Calculated properties

1. HI on the Co/Si-terminated (110) surface of CoSi$_2$: rev-vdW-DF2 (remark: some starts fell apart, so it may be short-lived) shortest bond from adsorbate I to surface Co 2.65 Å, I-H bond length within the adsorbate 1.65 Å